Computed values

1. alpha-aluminum oxide (space group R-3c, no. 167), Al-site Na, charge +1, spin 3/2, about C3 symmetry, nucleus: Al with 6 O at 1.85 to 1.97 Å, 2.92 Å from the atom with the most spin, mean of 3 alike: PBEsol on HSE06 geometries (remark: the ground state is unsure) ²⁷Al quadrupolar coupling constant 1.16 MHz, net unpaired spin inside the atomic Voronoi polyhedron -0.002 electrons
2. AlN (aluminum nitride), Al-site Zr adjacent to H at an interstitial site, charge -1, spin 1/2, about Cs symmetry, nucleus: Al with 4 N at 1.83 to 1.91 Å, 5.31 Å from the atom with the most spin: hybrid DFT (HSE06) (remark: the sign means little, as η is near 1) ²⁷Al quadrupolar coupling constant -3.73 MHz, EFG asymmetry parameter η 0.90